First-principles data

* hcp Ni(0001) surface (P6$_3$/mmc), 4.0 Å thick layer: DFT-PBEsol net magnetic moment μ 0.70 μB per atom
* CoZnOS (P3m1), (11-20) surface, 6.9 Å film: DFT-PBEsol net magnetic moment μ 0.75 μB per atom
* Ni$_2$Fe$_3$, slab cut parallel to the (110) plane, approx. thickness: 8 Å, orientation: {321} (parent cubic basis): DFT-PBEsol net magnetic moment μ 1.92 μB per atom
* Co$_3$Fe$_2$ (I4/mmm): PW91 net magnetic moment μ 2.14 μB per atom